At the DFT-r2SCAN level, tetragonal MgTiNb (P4/nmm) shows a DOS at the Fermi level of 0.85 per eV per atom.
According to DFT-r2SCAN, tetragonal Sc2ZrZn3 (P4/mmm) has an average atomic basin volume of scandium from Bader analysis of 12.2 Å3, an average atomic basin volume of zirconium from Bader analysis of 17.3 Å3 and an average atomic basin volume of zinc from Bader analysis of 22.9 Å3.
At the DFT-r2SCAN level, tetragonal Ti5NbSn2 (P-4m2) shows a NN Ti–Nb separation of 2.60 Å, a NN Ti–Ti separation of 2.64 Å and a NN Ti–Sn separation of 2.90 Å.
According to DFT-r2SCAN, filled skutterudite Co4SnSb12 has an ε′(633 nm) of 18 and an optical dielectric constant (imaginary part, 633 nm) of 36.
At the r2SCAN+rVV10 level, CuP4Se4I (Cmce) shows an occupation n_3d per Cu atom of 9.7, an occupied Cu 3d band centre relative to the VBM of -2.32 eV, an occupation n_3p per P atom of 3.2, an occupation n_4p per Se atom of 4.2, an occupation n_5p per I atom of 5.5 and an occupied I 5p band centre relative to the VBM of -2.18 eV.
According to DFT-r2SCAN, monoclinic Cu(HSeO3)2 (P21/c) has a net magnetization of 0.00 μB/atom.
At the DFT-r2SCAN level, triclinic Ba2Sr13 (P-1) shows a volume per atom of 56.7 Å3/atom.
At the r2SCAN+U level, monoclinic Ba4Y2Cu6NiO15 (Cm) shows a calculated VBM–CBM gap of 0.00 eV.
At the r2SCAN+U level, monoclinic Ca3CuNi2(PO4)4 (C2/c) shows an occupation n_3d per Cu atom of 9.2, an occupied Cu 3d band centre relative to the VBM of -3.49 eV, an occupation n_3d per Ni atom of 8.2, an occupied Ni 3d band centre relative to the VBM of -2.54 eV, an occupation n_3p per P atom of 1.0 and an occupied P 3p band centre relative to the VBM of -5.15 eV.
At the DFT-r2SCAN level, tetragonal TbNiSb2 (P4/nmm) shows a volume per atom of 22.2 Å3/atom.
At the r2SCAN+rVV10 level, monoclinic BaAgSbSe3 (P21/m) shows an elastic tensor component C11 of 43.0 GPa, an elastic tensor component C12 of 31.4 GPa, an elastic tensor component C13 of 30.9 GPa, an elastic tensor component C22 of 72.1 GPa, an elastic tensor component C23 of 27.1 GPa and an elastic tensor component C33 of 76.5 GPa.
At the r2SCAN+rVV10 level, C22H16F6O2S2 (P-1) shows a principal EFG component Vzz at the O site of 17.8 ×10²¹ V/m², an O quadrupolar asymmetry parameter ηQ of 0.67, an unsigned quadrupole coupling constant (QCC) of O of 11.0 MHz, a highest NQR transition frequency for O of 3.08 MHz, a principal EFG component Vzz at the S site of -28.2 ×10²¹ V/m² and a S quadrupolar asymmetry parameter ηQ of 0.63.
According to r2SCAN+rVV10, C4H3Cl4O4Rb (P-1) has an electron band mass of 9.40 m_e.
At the r2SCAN+rVV10 level, monoclinic Tl2ScNpSe4 (P2/m) shows a volume per atom of 27.9 Å3/atom.
At the DFT-r2SCAN level, TaMnRu2 (P4/mmm) shows an ε′(633 nm) of 19 and an optical dielectric constant (imaginary part, 633 nm) of 26.
At the DFT-r2SCAN level, hexagonal BaSr2Zn6 (P6/mmm) shows a Ba 5d contribution to N(EF) in states per eV per Ba atom of 1.21, a Sr 4d contribution to N(EF) in states per eV per Sr atom of 0.90 and a Zn 3d contribution to N(EF) in states per eV per Zn atom of 0.006.
At the DFT-r2SCAN level, trigonal BaMgAu2Si2 (P-3m1) shows an elastic tensor component C11 of 160 GPa, an elastic tensor component C12 of 56.6 GPa, an elastic tensor component C13 of 50.7 GPa, an elastic tensor component C33 of 93.5 GPa, an elastic tensor component C44 of 33.7 GPa and an elastic tensor component C14 of 8.1 GPa.
At the DFT-r2SCAN level, GaP3O9 (Cc) shows a dE_g/dP of 79.4 meV/GPa, a calculated bandgap volume deformation potential αV of -5.35 eV, a calculated dE_g^dir/d ln V of -4.29 eV and a hydrostatic bulk modulus of 67.5 GPa.
According to DFT-r2SCAN, Sr2CuMnO3S (P4/nmm) has a DOS at the Fermi level of 0.13 per eV per atom.
According to DFT-r2SCAN, monoclinic Mg2InGa3 (C2/c) has a DOS at the Fermi level of 0.38 per eV per atom.
At the DFT-r2SCAN level, Ni3ZnB (Pmma) shows a formation energy per atom of -0.20 eV per atom.
At the DFT-r2SCAN level, hexagonal CaAg3 (P63/mmc) shows an abs. cross section per particle volume (small sphere in water, 400–700 nm) of 50 μm²/μm³ and an abs. cross section per particle volume (small sphere in water, 700–1350 nm) of 1.6 μm²/μm³.
At the DFT-r2SCAN level, hexagonal V4ZnAlC2 (P-6m2) (remark: metallic, and in good metals electrons carry most of the heat) shows an electronic heat conductivity λe at 300 K by the Wiedemann–Franz–Lorenz law of 15 W/(m K), a Pugh ratio (K/G) of 1.49, a longitudinal sound velocity of 7.73 km/s, a transverse sound velocity of 4.60 km/s, a mean acoustic wave velocity of 5.09 km/s, a Debye temperature (ΘD) of 665 K and a minimum lattice thermal conductivity of 1.8 W/(m K).
At the DFT-r2SCAN level, tetragonal Ba3Am2O7 (I4/mmm) shows a largest spin magnetic moment in an atom-centered sphere of 4.66 μ_B.